Calculated properties

| Formula | Case | Method | Remark | 0 K thermochemical threshold energy [eV] |
|---|---|---|---|---|
| gas-phase ion-pair formation e⁻ + CuCp(OH2) → Cu(OH2)⁺ + Cp⁻ + e⁻ | - | PBE0-D3(BJ)//ωB97X-D3(BJ) | not checked against measurements | 7.45 |
| gas-phase dissociative electron attachment e⁻ + SiMe(SiH3) → SiMe⁻ + SiH3 | - | PBE0-D3(BJ)//ωB97X-D3(BJ) | not checked against measurements | 1.62 |
| e + GeCl$_2$(PH$_3$) → PH$_3$ + GeCl$_2$+ + 2e (dissociative ionization, gas phase) | - | CCSD(T)//ωB97X-D3(BJ) | not checked against measurements | 10.51 |
| electron-attachment-induced fragmentation of vapor-phase MoHF$_3$ into MoF$_3$⁻ and neutral H | - | PBE0-D3(BJ)//ωB97X-D3(BJ) | not checked against measurements; a ground state's spin is unsure | 1.16 |
| the gas-phase ion-pair formation e⁻ + dmamp → (CH3)2NCH2C(O)CH3⁺ + CH3⁻ + e⁻ | parent molecule: 1-dimethylamino-2-methyl-2-propoxyl radical | CCSD(T)//ωB97X-D3(BJ) | not checked against measurements | 7.78 |
| gas-phase DEA pathway from AsH$_2$(CF$_3$) to the fragment anion CF$_3$⁻ and its neutral counterpart AsH$_2$ | - | B2GP-PLYP-D3(BJ)//ωB97X-D3(BJ) | not checked against measurements | 0.98 |
| the gas-phase dissociative ionization e⁻ + SiFBr3 → SiFBr2⁺ + Br + 2 e⁻ | - | CCSD(T)//ωB97X-D3(BJ) | not checked against measurements | 11.81 |
| gas-phase ion-pair formation e⁻ + GeH3(iPr) → GeH3⁻ + iPr⁺ + e⁻ | - | B2GP-PLYP-D3(BJ)//ωB97X-D3(BJ) | not checked against measurements | 8.84 |
| gas-phase dissociative electron attachment e⁻ + SiHMe(OEt) → SiMe(OEt) + H⁻ | - | r2SCAN-D4//ωB97X-D3(BJ) | not checked against measurements | 1.81 |
| electron-impact dissociative attachment of AsFCl gas forming AsF and Cl⁻ | - | CCSD(T)//ωB97X-D3(BJ) | not checked against measurements | -0.31 |
| gas-phase EI fragmentation pathway AuCl(PH$_3$) + e⁻ → Au(PH$_3$) + Cl⁺ + 2e⁻ | - | PBE0-D3(BJ)//ωB97X-D3(BJ) | not checked against measurements | 17.40 |
| electron-impact dissociative attachment of PHF$_2$ gas forming PF$_2$ and H⁻ | - | r2SCAN-D4//ωB97X-D3(BJ) | not checked against measurements | 2.32 |